DFT (PBEsol) predicts that Ga substituting for C in CaCdC2O6 (R-3) (1 in 8) has a lattice constant a of 5.056 Å, a lattice constant c of 16.52 Å, a mean distance from the doped site to its 3 nearest neighbours of 1.760 Å and a change in volume per atom of 3.018 %.